DFT results

Ti<sub>7</sub>Rh (Fm-3m, No. 225); LAK (remark: doubtful: the average over energy may be far from the value at the Fermi level itself, and can even change the other way); density of states N(E) averaged over approximately E<sub>F</sub> ± 0.2 eV 1.658 states/eV per atom
Hg<sub>3</sub>S<sub>2</sub>Se (R3m, No. 160), lattice parameters set to Cd<sub>3</sub>S<sub>2</sub>Se values; DFT (PBEsol); compression modulus 64 GPa
Rh<sub>2</sub>Cr (I4/mmm, No. 139); DFT (PBEsol); compression modulus 285 GPa
Yb<sub>2</sub>O<sub>2</sub>Se (P-3m1, No. 164), 3 GPa; PET-OMat-S (machine-learned potential); polycrystalline shear modulus in the Voigt-Reuss-Hill approximation 67.70 GPa; Hill-averaged Young's modulus 173.6 GPa; elastic stiffness coefficient c<sub>11</sub> 214.5 GPa; elastic stiffness coefficient c<sub>12</sub> 106.1 GPa; elastic stiffness coefficient c<sub>13</sub> 84.62 GPa; elastic stiffness coefficient c<sub>33</sub> 217.1 GPa